First-principles data

clean Si(001)-2×1, band of the Si-H stretch of SiH bonded to three Si (one mode per cell) at the reacting site after the step Si2H6(g) → Si2H5* + H* (at the two atoms of one dimer (bare Si and bare Si)), 2.4 nm² cell
functional: r²SCAN+rVV10
remark: the product may have lower forms
band position (harmonic approximation): 2152 cm⁻¹
Morse-corrected vibrational frequency: 2071 cm⁻¹
harmonic frequency of the deuterated isotopologue (D replacing H): 1548 cm⁻¹